DD-RSH-CAM predicts that substitutional barium in diamond-cubic germanium has a trap level E_t − E_v (0/−) of 0.25 eV and a trap depth E_c − E_t (0/−) of 0.43 eV.
DD-RSH-CAM predicts that a substitutional tungsten impurity at the tantalum site in natrotantite (Na₂O₁₁Ta₄) (site 6b, x/a = 0, y/b = 0, z/c = 0) has a trap level E_t − E_v (2−/3−) of 5.90 eV and a trap depth E_c − E_t (2−/3−) of 0.30 eV.
HSE06 gives a rhodium-site vacancy in ternary skutterudite Ge₃Rh₂Se₃ (space group R3̄) (18f site at (0.0, 0.5, 0.25)) a trap level E_t − E_v (−/2−) of 0.49 eV, a trap depth E_c − E_t (−/2−) of 0.48 eV, a trap level E_t − E_v (2−/3−) of 0.58 eV and a trap depth E_c − E_t (2−/3−) of 0.39 eV.
HSE06 predicts that a germanium-site vacancy in rutile germanium oxide has a trap level E_t − E_v (2+/+) of 0.21 eV and a trap depth E_c − E_t (2+/+) of 3.52 eV.